{"compound": "amorphous SiO2 with a methylated surface, used as a model of SiOCH, having 2.8 Si-CH3 and 1.4 OH per square nanometer", "system": "reaction O-[C3H9Si]* + NiCp2 → O-Ni(C5H5)* + [C3H9Si]C5H5 (NiCp2 = bis(cyclopentadienyl)nickel) at a full inhibitor layer of (dimethylamino)trimethylsilane (bound by SiMe3(NMe2) + H* → SiC3H9* + C2H7N; 0.7 per nm²), in-plane cell area 1.45 nm²", "method": "r2SCAN+rVV10", "remark": "not checked against measurements; an unconfirmed saddle; its electronic state is in doubt; one patch of a glass that a learned potential made; the slab may have a lower form", "saddle-point energy relative to the isolated reactants [eV]": 2.24, "reaction barrier from the adsorbed state [eV]": 2.82}